DFT results

| crystal | symmetry | case | functional | remark | result | measured |
|---|---|---|---|---|---|---|
| InGe2Te | P-3m1 | - | r2SCAN+rVV10 | - | density 5.59 g/cm³; energy above competing phases 35 meV/atom; cohesive energy 3.50 eV/atom | - |
| Tb3Al | P63/mmc | - | r2SCAN with the coupling to phonons | - | Sommerfeld coefficient γ in r2SCAN 17.37 mJ/(mol K²) | - |
| SnAs2 | C2/m | - | r²SCAN | - | net magnetic moment 0.0 μB/atom | - |
| Cs2HgZn2SnTe6 | C2/c | temperature: 300 | r2SCAN+rVV10 | - | lattice thermal conductivity in its best direction at 300 K by the Boltzmann equation in r2SCAN 0.38 W/(m K); mean lattice thermal conductivity with one isotope of each element at 300 K by the Boltzmann equation in r2SCAN 0.33 W/(m K); share of the heat-carrying phonons' scattering that is by four-phonon collisions at 300 K by the Boltzmann equation in r2SCAN 22.2 %; free path beyond which half of the heat is carried at 300 K by the Boltzmann equation in r2SCAN 17.3 nm; lattice thermal conductivity along a at 300 K by the Boltzmann equation in r2SCAN 0.38 W/(m K); lattice thermal conductivity along b at 300 K by the Boltzmann equation in r2SCAN 0.37 W/(m K) | - |
| pyrochlore cadmium pyroniobate | - | - | HSE | - | formation energy -2.2 eV/atom | - |
| ZnPt3O7 | R-3 | - | r²SCAN | - | density 9.60 g/cm³; energy above competing phases 44 meV/atom; cohesive energy 4.26 eV/atom | - |
| Zr4AlC3 | P63/mmc | - | r2SCAN+rVV10 | - | ratio of the second-greatest to the greatest of the three principal plasma energies 1; share of sunlight that a flat surface absorbs 50 %; transmittance of daylight through a film 10 nm thick 28 %; plasmonic quality −ε1/ε2 at 633 nm 0.00; reflectance at 633 nm 50 %; contrast of the reflectance between polarisations at 633 nm 4 points | - |
| In3AsTe3 | Cm | - | r2SCAN+rVV10 | - | volume 34 Å³/atom | - |
| cadmium selenide | Pm-3n | temperature: 300 | Boltzmann equation in r2SCAN | - | mean lattice thermal conductivity at 300 K by the Boltzmann equation in r2SCAN 1.71 W/(m K); lattice thermal conductivity in its worst direction at 300 K by the Boltzmann equation in r2SCAN 1.71 W/(m K); ratio of the best direction's lattice thermal conductivity to the worst's at 300 K by the Boltzmann equation in r2SCAN 1.00; mean width of the phonons, as a share of their frequency, in r2SCAN at 300 K 3.6 %; share of the lattice thermal conductivity that is tunnelling between modes at 300 K by the Boltzmann equation in r2SCAN 9.93 % | CdSe (P63mc): thermal conductivity = 0.063 W/(cm K) (300 K) |
| YBiO4 | P2/c | - | AMSET without the carriers' screening of phonons (r2SCAN's bands fitted to HSE06's, with spin-orbit coupling) | - | share of polar phonons in the pure crystal's scattering of holes at 600 K 98 %; ratio of the best axis's peak power factor with holes at 600 K by AMSET to the worst axis's at that doping 2.6; peak power factor with holes at 600 K by AMSET along the best axis 2.1 μW/(cm K²); conductivity with 10¹⁹ holes per cm³ at 600 K by AMSET 1 S/cm; mobility with 10¹⁹ holes per cm³ at 600 K by AMSET 0.0 cm²/(V s) | - |
| Li6BeO4 | C2/c | - | r²SCAN | - | share of the positive part of the expansion at 300 K that modes with a negative Grüneisen parameter cancel, by r2SCAN 0.00 %; mismatch between 17 × 10⁻⁶/K and the mean linear thermal expansion at 300 K by r2SCAN 6.5 10⁻⁶/K | - |
| BaHo2NiO5 | Immm | - | r²SCAN | - | density 8.34 g/cm³; energy above competing phases 7 meV/atom | - |
| TiV2O6 | P42/mnm | - | r2SCAN+U | without LO-TO splitting | highest zone-center phonon frequency 815 cm-1 | - |
| Ge2VO6 | P4_2/mnm | temperature: 300 | Boltzmann equation in PET-OMat, on a structure that the potential relaxed and DFT didn't | - | share of the lattice thermal conductivity that is tunnelling between modes at 300 K by the Boltzmann equation in a learned potential 3.33 %; share of the heat-carrying phonons' scattering that is by four-phonon collisions at 300 K by the Boltzmann equation in a learned potential 3.7 %; free path beyond which half of the heat is carried at 300 K by the Boltzmann equation in a learned potential 46.0 nm; lattice thermal conductivity along a at 300 K by the Boltzmann equation in a learned potential 19.89 W/(m K); lattice thermal conductivity along b at 300 K by the Boltzmann equation in a learned potential 19.89 W/(m K); lattice thermal conductivity along c at 300 K by the Boltzmann equation in a learned potential 24.27 W/(m K) | - |
| tricopper silicide | I4/mmm | - | GGA-PBEsol | - | bulk modulus 167 GPa | - |
| RbTlS2 | I4/mcm | - | HSE | - | calculated band gap 2.4 eV | - |